Computed values

fluorinated wurtzite ZnO(10-10), with 11.9 F per nm², surface Zn atom (bonded to 3 O and F, and to O of the adsorbate; 2.5 Å below the adsorbate-free surface's top heavy atom) beside reacted HCOOH (split into CHO2 (on Zn) and H (on O)), coverage 0.75 per nm² by PBEsol ΔSCF on r²SCAN+rVV10 geometries (remark: its lab check passed, but had no case like this; the surface is metastable, as it has a lower form; its calibration, in a metal, may not carry over; other products may be lower) -> Zn 2p3/2 core ionization energy (relative to the vacuum level of the surface with no adsorbate, calibrated using one experimental peak) 1028.12 eV
bare, unpassivated amorphous InGaZnO4, surface Zn atom (bonded to 3 O, and to O of the adsorbate; 1.6 Å below the adsorbate-free surface's top heavy atom) beside reacted acetic acid (split into C2H3O2 (on In and Zn) and H (on O)), coverage 0.86 per nm² by r²SCAN ΔSCF on r²SCAN+rVV10 geometries (remark: its lab check passed, but had no case like this; one small patch, and a learned potential made the glass; its calibration, in a metal, may not carry over; other products may be lower) -> Zn 2p3/2 core ionization energy (relative to the vacuum level of the surface with no adsorbate, calibrated using one experimental peak) 1027.70 eV